According to B2GP-PLYP-D3(BJ)//ωB97X-D3(BJ), gaseous Cr(CO)5(NH3) (name: amminepentacarbonylchromium) (remark: not checked against measurements; spin-contaminated) has a vertical first electron affinity of -0.28 eV, an EA (adiabatic, anion made up of loosely associated fragments) of 0.51 eV and a VDE of the anionic complex of weakly interacting fragments of 2.06 eV.

At the CCSD(T)//ωB97X-D3(BJ) level, gaseous TiCl4(OH2) (name: aquatetrachlorotitanium) (remark: not checked against measurements; a large triples correction) shows a vertical first electron affinity of 2.17 eV, an EA_adiab of 2.73 eV and a vertical photodetachment energy of the anion of 3.26 eV.

According to CCSD(T)//ωB97X-D3(BJ), gaseous MoCl5(NH2) (name: amidopentachloromolybdenum) (remark: not checked against measurements) has a vertical first electron affinity of 3.92 eV and an EA_adiab of 4.36 eV.

At the PBE0-D3(BJ)//ωB97X-D3(BJ) level, gaseous Mo(acac)3 (name: tris(acetylacetonato)molybdenum) (remark: not checked against measurements; this method's vertical and adiabatic electronic energies are in an impossible order, so at least one is poor) shows a vertical first electron affinity of 0.59 eV and an EA_adiab of 0.59 eV.